DFT results

DFT (r2SCAN) run on Mg3Au2Ga in Immm, 197Au Mössbauer spectroscopy finished: quadrupole splitting ΔEQ of Au = -0.46 mm/s, EFG Vzz (Au) = -4.13 ×10²¹ V/m², Au quadrupolar asymmetry parameter ηQ = 0.54
DFT (r2SCAN) run on Ti4AuC2Sb in P-6m2 finished: EFG Vzz (Au) = -35.4 ×10²¹ V/m², Au quadrupolar asymmetry parameter ηQ = 0.00, magnitude of CQ(Au) = 468 MHz, highest-frequency Au NQR line = 234 MHz, EFG Vzz (C) = 0.07 ×10²¹ V/m²
r2SCAN with HSE06 band edges run on wolframite InNbO4, In_i, in the growth that favours it most (remark: further charges may be stable) finished: formation energy E_f of the defect with charge +1 for a Fermi level at the top of the valence band = 0.96 eV
r2SCAN+U+rVV10 run on Fr2CoCl5 in I4mm finished: EFG Vzz (Fr) = 17.4 ×10²¹ V/m², Fr quadrupolar asymmetry parameter ηQ = 0.15, EFG Vzz (Co) = -6.78 ×10²¹ V/m², Co quadrupolar asymmetry parameter ηQ = 0.21, magnitude of CQ(Co) = 68.9 MHz, highest-frequency Co NQR line = 14.7 MHz
DFT (r2SCAN) run on a-Al0.8Nb0.2O1.7/Si heterojunction (remark: a learned potential made the glass; this method failed its lab check) finished: mass density of the insulator = 3.214 g/cm^3, insulator ε∞ = 2.945
r2SCAN+rVV10 with HSE06 band edges run on ZrNBr in R-3m, Al_Zr, in the growth that favours it most (remark: further charges may be stable) finished: formation energy E_f of the defect with charge +3 for a Fermi level at the top of the valence band = 2.75 eV, formation energy E_f of the defect with charge +1 for a Fermi level at the top of the valence band = 2.85 eV
r2SCAN+SOC run on FeNi9Sn2 in P4/mmm finished: orbital moment μL of Fe for spins parallel to the c axis = 0.052 Bohr magnetons, μ_orb of Fe (spins ∥ a) = 0.050 Bohr magnetons
DFT (r2SCAN) run on Zr6CrRu5 in Immm finished: TC = 143 K, MFA critical temperature Tc = 182 K, Weiss temperature = 182 K, spin-wave bandwidth = 88 meV
DFT (r2SCAN) run on Sr3Pd2Au2Si4 in Immm, 197Au Mössbauer spectroscopy finished: quadrupole splitting ΔEQ of Au = 4.38 mm/s, EFG Vzz (Au) = 40.9 ×10²¹ V/m², Au quadrupolar asymmetry parameter ηQ = 0.23
DFT (r2SCAN) run on La4Ni in I4/m finished: Ni quadrupolar asymmetry parameter ηQ = 0.00
hybrid DFT (HSE06) run on ErIr3B2 in P6/mmm finished: intrinsic charge-carrier density (ni, 300 K) = 2.1e+21 per cm³, intrinsic charge-carrier density (ni, 600 K) = 2.1e+21 per cm³, intrinsic charge-carrier density (ni, 900 K) = 2.3e+21 per cm³
r2SCAN+rVV10 run on KAgSeCl6 in P312 finished: Se quadrupolar asymmetry parameter ηQ = 0.00
DFT (r2SCAN) run on Rh2AuZn9 in P4/mmm finished: EFG Vzz (Au) = 2.78 ×10²¹ V/m², Au quadrupolar asymmetry parameter ηQ = 0.00, magnitude of CQ(Au) = 36.7 MHz, highest-frequency Au NQR line = 18.4 MHz
DFT (r2SCAN) run on Y3PtO in Cmcm finished: number of interstitial electrons per formula unit = 0.13
DFT (r2SCAN) run on BaPt6B2 in P6/mmm finished: EFG Vzz (B) = -0.18 ×10²¹ V/m², magnitude of CQ(B) = 0.178 MHz, highest-frequency B NQR line = 0.089 MHz
DFT (r2SCAN) run on Cu3Au3Ga in P63/m finished: EFG Vzz (Au) = 3.92 ×10²¹ V/m², Au quadrupolar asymmetry parameter ηQ = 0.85